Calculations on a single Ru adatom on Mo-substituted Cu(111) (Mo in 1/4 of the top layer) with PBEsol (remark: the added element's arrangement is assumed) yield a distance to the nearest Cu atom (at the easiest hop's saddle) of 2.29 Å, a height above the clean surface's outermost atom (at the easiest hop's saddle) of 1.42 Å, a Bader charge (at the easiest hop's saddle) of -0.26 e and a magnitude of its Hirshfeld spin moment (at the easiest hop's saddle) of 0.45 μB.